DFT results

We ran r²SCAN+rVV10 on FeScSrBaO₆ (F-43m, no. 216) (remark: not the ground state; doubtful) and found that its mh* (harmonic average over directions) is 1.235 m_0.
When Cd5Zn2Se7 (R3m) (+1% biaxial strain in the (0001) plane) is calculated with PBEsol, the mh* (harmonic average over directions) is 0.182 m_0, the E(ε) − E(0) is 1.235 meV/atom and the direction-averaged in-plane stress σip (positive for tension) is 0.885 GPa.